DFT results

With PBEsol, we obtain for NiVO4 in P2/c, No. 13 a density of states within about 0.4 eV of the Fermi level of 0.441 states/eV per atom, a spin polarisation near the Fermi level of 34.27 % and a largest spin moment on one atom of 0.595 μB.